Q: What does TASK give for interstitial H near the interface of amorphous SiO2 on amorphous InGaZnO4 (model 2) (5.0 Å into the amorphous InGaZnO4 from interface 1, bonded to 1 O at charge +1, bonded to 2 In at charge -1) (remark: one site in one model; one charge is only metastable; the glass itself may hold the carrier; the same calculation in HSE06 missed its lab check)?
A: The (+1/-1) charge transition level above the VBM of amorphous InGaZnO4 is 2.60 eV.

Task: estimate the TASK result for V_O with added S near the a-Al2O3/a-InGaZnO4 interface (at a depth of 2.4 Å in amorphous InGaZnO4 from interface 1) (remark: one site in one model; one charge is only metastable; the glass itself may hold the carrier; the same calculation in HSE06 missed its lab check).
Answer: (+1/0) charge transition level above the VBM of amorphous InGaZnO4 -0.16 eV